Within B3LYP-D4/C-PCM, the intermediate in the aqueous cleavage of the Si-H bond of SiH(SiH3)(OH)-H (a cluster model of silicon) by F⁻ (3 further explicit waters, etchant at 1 mol/L, associative path; at this point: adduct) is found to have a Si–H distance to the leaving group of 1.485 angstrom, a length of the new Si-F bond of 1.884 angstrom and an entering group–reaction centre–leaving group bond angle of 86 °.

Within ωB97X-D3(BJ), the gas-phase insertion SiH(N(CH3)2)3 + SiCl2 → CH3N(CH3)Si(N(CH3)2)(SiHCl2)N(CH3)CH3 is found to have a separation in the product of the silicon and hydrogen atoms whose bond was cleaved of 3.34 angstrom, a MBO(Si···H) for the cleaved bond in the product of 0.00, a Si-Si distance (new bond in the product) of 2.34 Å, a Si-Si Mayer bond order (new bond in the product) of 0.89, a r(Si–H) for the bond formed in the product of 1.48 angstrom and a Si-H Mayer BO (bond formed, product) of 0.93.

the second transition state in the aqueous oxidation of the Si-H bond of Si(SiH3)3-H (a cluster model of silicon) by HO2⁻ (4 further explicit waters, etchant at 1 mol/L, multistep oxidation; at this point: H-O forms, Si-H breaks and O-O breaks) was studied in B3LYP-D4/C-PCM, where its Si–H distance to the leaving group equals 1.583 angstrom and its modulus of the imaginary frequency ωi equals 669 cm^-1.

the intermediate in the aqueous oxidation of the Si-H bond of SiH2(OH)-H by H2O2 (3 further explicit waters, etchant at 1 mol/L, multistep oxidation; at this point: adduct) was studied in B3LYP-D4/C-PCM, where its Si–H distance to the leaving group equals 1.494 angstrom.

the second transition state in the aqueous oxidation of the Si-H bond of Si(SiH3)(OH)2-H (a cluster model of silicon) by ClO⁻ (3 further explicit waters, etchant at 1 mol/L, multistep oxidation; at this point: H-O forms, Si-H breaks and O-Cl breaks) was studied in B3LYP-D4/C-PCM, where its Si–H distance to the leaving group equals 1.577 angstrom and its modulus of the imaginary frequency ωi equals 382 cm^-1.

the formation of RhH(SiCl₃)Cl₃ from RhCl₃ and SiHCl₃ by gas-phase oxidative addition was studied in ωB97X-D3(BJ) (remark: a species has a lower, rearranged form; the bond is only partly broken in the product), where its separation in the product of the silicon and hydrogen atoms whose bond was cleaved equals 1.88 angstrom, its MBO(Si···H) for the cleaved bond in the product equals 0.28, its r(Rh–Si) for the bond formed in the product equals 2.27 angstrom, its Rh-Si Mayer BO (bond formed, product) equals 0.83, its r(Rh–H) for the bond formed in the product equals 1.53 angstrom and its Rh-H Mayer BO (bond formed, product) equals 0.63.

Within B3LYP-D4/C-PCM, the intermediate in the aqueous cleavage of the Si-H bond of Si(SiH3)2F-H (a cluster model of silicon) by water (helped by NH3) (3 further explicit waters, etchant at 1 mol/L, associative path; at this point: adduct) is found to have a Si–H distance to the leaving group of 1.490 angstrom, a length of the new Si-O bond of 1.803 angstrom and an entering group–reaction centre–leaving group bond angle of 95 °.